Simulation summary

When Ag₄Cl₂IBr (Fmm2) is calculated with HSE, the ΔE vs. I4̄ order is 1.576 meV/atom.

We ran HSE on CuHg₂GaS₄ (Aem2) (remark: doubtful: it includes the strain energy of another functional's geometry) and found that its ΔE vs. I4̄ order is 8.536 meV/atom.

When ZnGa₂Po₄ (Ama2) is calculated with SOGGA (remark: doubtful: it includes the strain energy of another functional's geometry), the ΔE vs. I4̄ order is 11.82 meV/atom.

We ran GGA-PBEsol on MgCdSi2As4 (Fmm2) and found that its ΔE vs. I4̄ order is 86.58 meV/atom.

We ran GGA-PBEsol on Be₂GeSiAs₄ (Ama2) and found that its ΔE vs. I4̄ order is 30.98 meV/atom.

When CuAgGa2Se4 (Fmm2) is calculated with PBEsol+D3(BJ) (remark: doubtful: it includes the strain energy of another functional's geometry), the ΔE vs. I4̄ order is 16.24 meV/atom.

When Ag₂CuInS₄ (Ama2) is calculated with vdW-DF-cx (remark: doubtful: it includes the strain energy of another functional's geometry), the ΔE vs. I4̄ order is 9.992 meV/atom.

We ran GGA-PBEsol on Cu₂ZnSnS₄ (Fmm2) and found that its ΔE vs. I4̄ order is 2.609 meV/atom.

When AgCuHgSnSe₄ (Ama2) is calculated with HSE (remark: doubtful: it includes the strain energy of another functional's geometry), the ΔE vs. I4̄ order is 61.41 meV/atom.

When LiCuAlGaSe₄ (Ama2) is calculated with r²SCANh (remark: doubtful: it includes the strain energy of another functional's geometry), the ΔE vs. I4̄ order is 2.123 meV/atom.

When LiGaSnSe₄ (Ama2) is calculated with LDA (remark: doubtful: it includes the strain energy of another functional's geometry), the ΔE vs. I4̄ order is 65.44 meV/atom.

When InGa₂AlSb₄ (Aem2) is calculated with LDA, the ΔE vs. I4̄ order is 2.036 meV/atom.

When Cd₄SeSPo₂ (Aem2) is calculated with r²SCAN+D3(BJ)+SOC (remark: doubtful: it includes the strain energy of another functional's geometry), the ΔE vs. I4̄ order is 0.258 meV/atom.

We ran AM05 on Ag₂InAsS₄ (Ama2) (remark: doubtful: it includes the strain energy of another functional's geometry) and found that its ΔE vs. I4̄ order is -11.42 meV/atom.

When CuHg₂GaSe₄ (Fmm2) is calculated with HSE (remark: doubtful: it includes the strain energy of another functional's geometry), the ΔE vs. I4̄ order is 10.70 meV/atom.

We ran r²SCAN on CdSnZn₂Te₄ (Ama2) (remark: doubtful: it includes the strain energy of another functional's geometry) and found that its ΔE vs. I4̄ order is 3.503 meV/atom.